Calculated properties

* (010) Cd₄S₃Se surface (C2/m, No. 12), film thickness 9.6 Å: DFT (r2SCAN) work function φ 5.04 eV
* AlTaSi, (0001) surface slab, roughly 11 angstroms thick: DFT (r2SCAN) work function φ 3.96 eV
* MoTaSe₄ (Cm, No. 8), 2D sheet, N = 2 layers: DFT-PBEsol (remark: doubtful) work function φ 5.31 eV
* ZrCu₂S₃, substitutional I on the S site (I_{S}) (next to 2 Cu and 2 Zr) in a sheet, 1 in every 18 substituted: DFT (r2SCAN) (remark: doubtful) work function φ 4.54 eV
* (100) RhZrMg₂ surface (I4/mmm, No. 139), film thickness 8.6 Å: hybrid DFT (HSE06) work function φ 3.68 eV
* (100) Ir₂SrSi₂ surface (P4/nmm, No. 129), film thickness 6.2 Å: DFT (r2SCAN) work function φ 3.72 eV
* (101) CdZr surface (P4/nmm, No. 129), film thickness 8.7 Å: DFT (r2SCAN) work function φ 3.64 eV
* Sn5As4P (I4/mmm), (001) surface, 14.2 Å film: DFT (LDA) work function φ 4.47 eV
* LaCu2, (110) film, about 13 Å thick, with Ge for the outermost Cu: DFT-PBEsol work function φ 3.63 eV
* Hf2RuAu6 (C2/m), (001) surface, 12.4 Å film: optB88-vdW work function φ 4.45 eV
* WTi₂B₂, (100) surface slab, approximately 9 Å thick, indexed in the ordered unit cell, with Sc on the outermost Ti sites: optB86b-vdW work function φ 3.58 eV
* Mg3YCu3 (P63/m), (0001) surface, 4.4 Å film: hybrid DFT (HSE06) work function φ 3.92 eV
* (100) AlInZr₂ surface (I4̄m2, No. 119), film thickness 10.4 Å: TM work function φ 3.86 eV
* (112̄0) Al₅CuCo surface (R3m, No. 160), film thickness 5.6 Å: DFT-PBEsol work function φ 4.33 eV
* (100) Al₅Rh₂Hf surface (I4/mmm, No. 139), film thickness 8.1 Å: hybrid DFT (HSE06) work function φ 4.59 eV
* (100) AuBa₂ surface (I4/mcm, No. 140), film thickness 15.7 Å: r²SCAN+rVV10 work function φ 2.34 eV
* (100) Ag₈Sb surface (I4/mmm, No. 139), film thickness 4.3 Å: hybrid DFT (HSE06) work function φ 3.92 eV
* (112̄0) VGe₂ surface (P6₂22, No. 180), film thickness 6.3 Å: DFT (LDA) work function φ 4.42 eV
* (112̄0) V₃ZrC₄ surface (R3̄m, No. 166), film thickness 6.0 Å: DFT (r2SCAN) work function φ 3.79 eV
* CrIrAl2 (Fm-3m), (110) surface, 8.5 Å film: DFT (r2SCAN) work function φ 4.90 eV
* MoZrHf, (100) surface slab, ~8 Å thick, outermost Zr replaced by Sc: DFT (r2SCAN) work function φ 3.11 eV
* (100) Ag₆Au₂Mn surface (C2/m, No. 12), film thickness 11.7 Å: DFT-PBEsol work function φ 4.27 eV
* (100) Al₂Ni₂Sc surface (P4/nmm, No. 129), film thickness 3.8 Å: HSE12s work function φ 3.94 eV
* (112̄0) NbCaO₃ surface (R3c, No. 161), film thickness 8.3 Å: DFT-PBEsol work function φ 2.93 eV
* SrMg4 (I4/m), (110) surface, 10.2 Å film: vdW-DF-cx work function φ 3.05 eV
* (100) Au₇Pd₅ surface (C2/m, No. 12), film thickness 12.8 Å: DFT-PBEsol work function φ 5.31 eV
* Pd₃MgP, (010) surface slab, approximately 8 Å thick, indexed in the ordered unit cell, with Hg on the outermost Mg sites: DFT (r2SCAN) work function φ 4.70 eV
* (110) ZnCoY₂ surface (P4/mmm, No. 123), film thickness 7.2 Å: HSEsol (remark: doubtful) work function φ 3.44 eV
* (100) InLaMg₂Si surface (I4mm, No. 107), film thickness 8.8 Å: DFT-PBEsol work function φ 3.66 eV
* TiTe (P4/nmm, No. 129), 2D sheet, N = 3 layers: HISS work function φ 3.95 eV
* (100) Ni₅Pd₂Co₂ surface (C2/m, No. 12), film thickness 15.4 Å: DFT (r2SCAN) work function φ 4.42 eV
* (001) NbTaGe surface (Pnma, No. 62), film thickness 12.7 Å: HSE03 work function φ 4.22 eV